DFT results

The reaction O-H* + Cr(acac)3 → O-Cr(acac)2* + Hacac (first ligand exchange) on α-cristobalite SiO2(101) with 4.9 single silanols per nm² (1.63 nm² cell) was studied in r2SCAN+rVV10 (remark: this method missed its lab check on barriers; a structure isn't fully relaxed; the saddle may be that of another motion), where its transition-state energy (relative to the separated reactants) equals -0.17 eV.